First-principles data

Y2CoS2Te2O14 (P-1), Lu substituting for Y, 1 in 4 / PBEsol / substitution energy: 0.37 eV
As<sub>3</sub>Ga<sub>6</sub>PSb<sub>2</sub> (C2, No. 5), In at the Ga position (InGa) (next to 2 As, 1 P and 1 Sb), site fraction 1/24 / HSE06 / substitution energy: 0.27 eV
layered LiO<sub>2</sub>Rh, Cd at the Li position (CdLi), site fraction 1/13 / PET-OMat-S (machine-learned potential) / substitution energy: 3.40 eV
MoTaTiW (F-43m, No. 216), Mn at the Mo position (MnMo), site fraction 1/8 / r²SCAN+rVV10 / substitution energy: 0.33 eV